Simulation summary

* CaPt2 [P63/mmc]: DFT-r2SCAN DOS(EF) (with SOC) 0.48 per eV per atom, spin-orbit-corrected cohesive energy E_coh 5.06 eV per atom
* Cu2Au2Bi [P4/mbm, #127]: DFT-r2SCAN DOS(EF) (with SOC) 0.26 per eV per atom
* Ta2Ni3Pd4 [C2/m, #12]: DFT-r2SCAN DOS(EF) (with SOC) 0.56 per eV per atom
* Ba2ScTaSe6 [R-3m, #166]: r2SCAN+rVV10 DOS(EF) (with SOC) 0.02 per eV per atom
* VCrCoIr [Pmmm]: DFT-r2SCAN DOS(EF) (with SOC) 0.68 per eV per atom, spin-orbit-corrected cohesive energy E_coh 4.96 eV per atom
* Ca4IrIn [C2/c, #15]: DFT-r2SCAN DOS(EF) (with SOC) 0.40 per eV per atom
* RuPd2Pt [P4mm, #99]: DFT-r2SCAN DOS(EF) (with SOC) 1.12 per eV per atom
* CoPt14Cu [Amm2, #38]: DFT-r2SCAN DOS(EF) (with SOC) 1.23 per eV per atom, spin-orbit-corrected cohesive energy E_coh 5.06 eV per atom
* HfMn2Al5 [I4/mmm, #139]: DFT-r2SCAN DOS(EF) (with SOC) 0.34 per eV per atom, spin-orbit-corrected cohesive energy E_coh 4.19 eV per atom
* Hf3Ag2In2 [C2/m, #12]: DFT-r2SCAN DOS(EF) (with SOC) 0.50 per eV per atom
* MnRhPt14 [Amm2, #38]: DFT-r2SCAN DOS(EF) (with SOC) 1.42 per eV per atom, spin-orbit-corrected cohesive energy E_coh 5.13 eV per atom
* HfZr2Ir3 [Immm, #71]: DFT-r2SCAN DOS(EF) (with SOC) 0.32 per eV per atom, spin-orbit-corrected cohesive energy E_coh 7.07 eV per atom
* LaY2Pt [Cmcm, #63]: DFT-r2SCAN DOS(EF) (with SOC) 0.90 per eV per atom, spin-orbit-corrected cohesive energy E_coh 4.98 eV per atom
* NiPd8Pt2 [C2/m, #12]: DFT-r2SCAN DOS(EF) (with SOC) 1.20 per eV per atom
* Ba2LaPtO6 [Fm-3m]: DFT-r2SCAN DOS(EF) (with SOC) 0.44 per eV per atom
* Ca2Rh4CuSb3 [P-4m2, #115]: DFT-r2SCAN DOS(EF) (with SOC) 0.56 per eV per atom
* ordered Hf0.75Ti0.25Sb0.5As0.5 [P3m1, #156]: DFT-r2SCAN DOS(EF) (with SOC) 0.28 per eV per atom
* Ca2IrZn2 [Immm, #71]: DFT-r2SCAN DOS(EF) (with SOC) 0.47 per eV per atom, spin-orbit-corrected cohesive energy E_coh 3.09 eV per atom
* SrRu2Sn3 [Cmcm]: DFT-r2SCAN DOS(EF) (with SOC) 0.55 per eV per atom
* La2PtGa [P21/m]: DFT-r2SCAN DOS(EF) (with SOC) 0.78 per eV per atom
* CaPt2Zn [R-3m]: DFT-r2SCAN DOS(EF) (with SOC) 0.34 per eV per atom, spin-orbit-corrected cohesive energy E_coh 4.35 eV per atom
* Ni3Pt2 [I4/mmm, #139]: DFT-r2SCAN DOS(EF) (with SOC) 1.10 per eV per atom, spin-orbit-corrected cohesive energy E_coh 4.82 eV per atom
* Ca3Au8Sn [R3m]: DFT-r2SCAN DOS(EF) (with SOC) 0.27 per eV per atom
* Y2CoSn4 [Amm2, #38]: DFT-r2SCAN DOS(EF) (with SOC) 0.54 per eV per atom